According to r2SCAN+U, monoclinic iron(II,III) oxide (Fe3O4) (C2/m) has a bulk modulus of 182 GPa. When Fe3O4 (magnetite, Fd-3m) is measured, the bulk modulus is 183 GPa (static compression).

According to r²SCAN, monoclinic Cd3InCr8AsSe3S12 (Pm) has a largest atomic moment of 2.86 μB and a lead of parallel spins over the best other order of 8 meV per magnetic atom.

According to r²SCAN, hexagonal tantalum cobalt germanide (TaCo4Ge4) (P6_3mc) has a formation energy of -0.10 eV per atom.

According to r2SCAN+rVV10, monoclinic zirconium tin sulfide (ZrSn2S4) (C2/m) has a bulk modulus of 45 GPa.

At the PBEsol level, SrLa3Ni2N4 (Amm2) shows a formation energy of -1.02 eV per atom.

According to r2SCAN+U+rVV10, rhombohedral bismuth nickel oxide (BiNi3O6) (R-3m) has a volume of 10.0 Å³ per atom.

At the HSE06 level, monoclinic K2SeI6 (P2_1/c) shows a theoretical band gap of 1.93 eV.

At the HSE06 level, rhombohedral yttrium scandium oxide (YSc3O6) (R3) shows a theoretical least direct gap of 6.24 eV.